The (110) surface plane of tetragonal Ni1 Pt4 (I4/m, No. 87) (12.9 Å slab) was studied in PBEsol, where its surface energy equals 2.5 J/m^2. Within r2SCAN, a neutral nitrogen-site vacancy (VN) (site 3 of 3) in trigonal Al1 As1 Ga5 N5 (P3, No. 143) (supercell size: 36 atoms) is found to have a computed maximum bandgap in the neighbourhood of the Fermi energy of 1.389 eV and a computed gap between the highest occupied and lowest unoccupied levels of 0.120 eV. tetragonal Ag1 F1 Ra1 S1 (P4/nmm, No. 129) was studied in HSE06, where its computed maximum bandgap in the neighbourhood of the Fermi energy equals 2.253 eV and its computed gap between the highest occupied and lowest unoccupied levels equals 2.253 eV. The (10-10) surface plane of trigonal Pt2 Ru1 Sc3 (P-3m1, No. 164) (3.9 Å slab) was studied in PBEsol, where its surface energy equals 1.8 J/m^2. Within TM, the (110) surface plane of tetragonal Co1 La1 P2 Pd1 (P4/nmm, No. 129) (8.2 Å slab) is found to have a computed energy gap of 0.0 eV. Within HSE06, KNbO3 (P4mm) is found to have a computed maximum bandgap in the neighbourhood of the Fermi energy of 2.895 eV and a computed gap between the highest occupied and lowest unoccupied levels of 2.895 eV. Within LDA, triclinic Al3 Co1 (P-1, No. 2) is found to have a mean density of states in a window of roughly ±0.4 eV centred on E_F of 0.281 states/eV per atom. tetragonal In1 Se3 Y4 (I4/mmm, No. 139) was studied in PBEsol, where its mean density of states in a window of roughly ±0.4 eV centred on E_F equals 0.308 states/eV per atom, its Hill shear modulus equals 41.41 GPa, its modulus of elasticity (Hill average) equals 104.8 GPa, its elastic constant C11 equals 183.9 GPa, its elastic constant C12 equals 20.80 GPa and its elastic constant C13 equals 18.37 GPa. Within optPBE-vdW, a film, in (10-10) orientation, of Ca3 Ge2 In3 Rh1 (film thickness ~13 Å, plane indexed on the ordered lattice, Sr replacing the outermost Ca atoms) is found to have a workfunction of 3.0 eV. Within PBEsol, tetragonal Mg1 Sc2 Sn2 (P4/mbm, No. 127) is found to have a ΔE_f of -0.6 eV/atom. Within BEEF-vdW, a zirconium-on-lanthanum substitution (ZrLa) in rhombohedral Bi1 La1 Sb1 Y1 (R3m, No. 160) (dopant: Zr, 25%) is found to have a mean density of states in a window of roughly ±0.4 eV centred on E_F of 0.328 states/eV per atom. Within LDA, the (110) surface plane of cubic Ru1 Sn1 Ti1 V1 (F-43m, No. 216) (4.4 Å slab) is found to have a mean density of states in a window of roughly ±0.2 eV centred on E_F of 1.167 states/eV per atom, a DOS spin polarization near E_F of 22.67 % and a maximum local spin moment of 1.913 μB. The (100) surface plane of monoclinic Ga2 In1 P3 (C2, No. 5) (5.9 Å slab) was studied in HSE06, where its electron affinity equals 4.5 eV. rhombohedral Ca2 La1 Nb1 O6 (R3, No. 146) was studied in DD-r2SCANH, where its computed maximum bandgap in the neighbourhood of the Fermi energy equals 6.370 eV and its computed gap between the highest occupied and lowest unoccupied levels equals 6.370 eV. Within DD-r2SCANH, a mercury-on-sodium substitution (HgNa) in monoclinic Cs1 K1 Na2 Te2 (C2/m, No. 12) (1 in every 8 substituted) (remark: doubtful) is found to have a total magnetic moment per cell of 0.500 μB and a maximum local spin moment of 0.109 μB. S substituting for Se in Mg2CuGaSe4 (I-42m) (1 in 20) was studied in PBEsol, where its ΔE_sub equals -0.3 eV. Within PBEsol, a neutral Ru-on-Bi antisite (site 1 of 2) in NaRuBi2O6 (R3) (30-atom cell, from the pure elements) is found to have an E_f of 1.6 eV. Within PBEsol, monoclinic Ag1 As3 Sn2 (Cc, No. 9) is found to have a ΔE_f of 0.0 eV/atom. The (11-20) surface plane of trigonal As1 Be1 H1 Sr1 (P3m1, No. 156) (9.9 Å slab) was studied in r2SCAN+D3(BJ), where its electron affinity equals 2.7 eV. A (100) film of In8Al (about 10 Å thick, with Ga for the outermost In) was studied in optB88-vdW, where its mean density of states in a window of roughly ±0.2 eV centred on E_F equals 0.447 states/eV per atom. Within PET-OMat-S (machine-learned potential), Co2PtNi2 (R-3m) is found to have a cell volume per atom of 12 A^3/atom. The (11-20) surface plane of rhombohedral Ba1 I1 Sb1 Sr1 (R3m, No. 160) (7.3 Å slab) was studied in MS1, where its computed smallest direct gap equals 1.052 eV. orthorhombic lithium superoxide (LiO₂) (Pbca, No. 61) was studied in HSE12s, where its computed smallest direct gap equals 2.099 eV. A neutral rubidium-site vacancy (VRb) (8-fold site) in orthorhombic As1 P2 Rb2 (Fmmm, No. 69) (50 atoms per supercell, pure elements as reference) was studied in r2SCAN, where its E_f equals 1.9 eV. Within HSE06, the (100) surface plane of orthorhombic Ca1 N2 Ti1 (Pmmn, No. 59) (9.0 Å slab) is found to have an electron affinity of 1.7 eV. Within PBEsol, a nickel-on-gallium substitution (NiGa) in D019 Fe₃Ga (P6₃/mmc, No. 194) (1 in every 6 substituted) is found to have an a-axis length of 5.054 Å, a unit-cell edge length c of 4.070 Å, a mean dopant-site bond length (CN = 12) of 2.507 Å and a volumetric strain based on volume per atom of -2.486 %. The (100) surface plane of orthorhombic Cd1 Pb4 S5 (Immm, No. 71) (4.1 Å slab) was studied in rev-vdW-DF2 (remark: doubtful: it includes the strain energy of another functional's geometry), where its surface energy equals 0.4 J/m^2. The (001) surface of Np2Se5 (P42/nmc) (10.3 Å film) was studied in PBEsol, where its mean nearest-neighbour distance equals 2.702 Å, its film thickness t from the outermost nuclear positions equals 8.382 Å and its min. internuclear distance equals 2.576 Å. monoclinic Ge3 Sc2 Si3 (C2/m, No. 12) was studied in PBEsol, where its cell volume per atom equals 17 A^3/atom. Within r2SCAN-L, a gallium-on-tin substitution (GaSn) in cubic Li1 Pd1 Sc1 Sn1 (F-43m, No. 216) (1 in every 8 substituted) (remark: doubtful: the cell isn't fully relaxed) is found to have a ΔE_sub of 0.4 eV. Neutral antisite gold on the hafnium sublattice (AuHf) in cubic Au1 Hf3 N1 (Pm-3m, No. 221) (40 atoms per supercell, pure elements as reference) was studied in LDA (remark: doubtful: it includes the strain energy of another functional's geometry), where its E_f equals 2.8 eV. monoclinic As1 Ba2 Ca2 P3 Sn2 (Cm, No. 8) was studied in LDA (remark: doubtful: it includes the strain energy of another functional's geometry), where its enthalpy of mixing ΔH_mix from the Cmc21 end members BaCaSnAs₂ and BaCaSnP₂ equals 6.929 meV atom⁻¹.